Simulation summary

r²SCAN predicts that silicon on the hafnium site adjacent to a hydrogen interstitial defect in HfSiO$_4$ (hafnium silicate) (I4$_1$/amd, #141) (defect charge of +1) has a Bader charge of O (one atom 3.4 Å from the defect's centre) of -1.49 e, a Bader charge of Si (one atom 3.8 Å from the defect's centre) of 3.19 e and a Bader charge of O (one atom 3.9 Å from the defect's centre) of -1.48 e.
r²SCAN on r²SCAN+rVV10 geometries gives a surface O atom (bonded to 2 Hf, and to Hf of the adsorbate; 2.0 Å below the adsorbate-free surface's top heavy atom) beside the adsorbed product of the step O-H* + O-HfCl3* → (O)2HfCl2* + HCl (earlier: HfCl4 binds at O-H and loses Cl as HCl) on OH-terminated amorphous HfO$_2$ (6.7 OH nm⁻²) (at a coverage of 0.84/nm²) (remark: one small patch, and a learned potential made the glass; the product may have lower forms) a Bader charge of O (ground state) of -1.29 e and a Bader charge of O (with the core hole, counting its charge) of -0.78 e.